Calculated properties

vdW-DF2 predicts that MgAcGeBr (space group R-3m, no. 166) has a lowest zone-centre optic mode frequency (negative when imaginary) of 31.70 1/cm.

PBEsol gives Zn6HfO8 (space group Fm-3m) a lowest zone-centre optic mode frequency (negative when imaginary) of 42.46 1/cm and a birefringence (n_e − n_o) of 0.000.

PBEsol predicts that In3GaN3Sb (space group Pm) has a lowest zone-centre optic mode frequency (negative when imaginary) of 55.77 1/cm.

PBEsol gives NbW2AlN4 (space group P3m1, no. 156) a lowest zone-centre optic mode frequency (negative when imaginary) of 32.49 1/cm.

r2SCAN+D3(BJ) predicts that NbTe2Br2 (space group P-1, no. 2) has a lowest zone-centre optic mode frequency (negative when imaginary) of 57.10 1/cm.

PBEsol predicts that RbIn2 (space group Imma, no. 74) (with the lattice vectors of CsIn2) has a lowest zone-centre optic mode frequency (negative when imaginary) of 44.24 1/cm.

optB88-vdW predicts that CdLa3O (space group Pm-3m) has a lowest zone-centre optic mode frequency (negative when imaginary) of 74.79 1/cm.

PET-OMat-S (machine-learned potential) gives Zn2Ni3Si (space group R-3m, no. 166) a lowest zone-centre optic mode frequency (negative when imaginary) of -33.90 1/cm.